Computed values

- bare zinc-blende ZnS(110), surface Zn atom (bonded to 3 S, and to N of the adsorbate; 0.2 Å below the adsorbate-free surface's top heavy atom) beside intact adsorbed aniline, coverage 0.82 per nm²: HSE06 ΔSCF on r2SCAN+rVV10 geometries (remark: its lab check passed, but had no case like this) XPS chemical shift of Zn 2p3/2 from the substrate component -0.21 eV
- hydroxylated (0001) surface of wurtzite ZnO with 5.6 bridging OH groups per nm², surface Zn atom (bonded to 3 O, and to O of the adsorbate; 1.2 Å below the adsorbate-free surface's top heavy atom) beside the adsorbed product of the step O-SnCl3* + H2O → O-SnCl2(OH)* + HCl (earlier: SnCl4 binds at O-H and loses Cl as HCl), coverage 0.92 per nm²: HSE06 ΔSCF on r2SCAN+rVV10 geometries (remark: its lab check passed, but had no case like this; the slab has an unscreened polarization field; the slab's own field lowers the top's lines by roughly 0.2 eV against the substrate's; the product may have lower forms) XPS chemical shift of Zn 2p3/2 from the substrate component 0.32 eV
- pristine Mo(110), Zn atom (in CH3Zn; bonded to C, and to 3 Mo of the surface) of reacted ZnMe2 (split into CH3Zn (on Mo) and CH3 (on Mo)), coverage 0.89 per nm²: PBEsol ΔSCF on r2SCAN+rVV10 geometries (remark: not checked against measurements; other products may be lower) core-level Zn 2p3/2 binding-energy shift (relative to Zn bonded to 2 C in gaseous ZnMe2, after adding the adsorbate-free surface's work function) -2.97 eV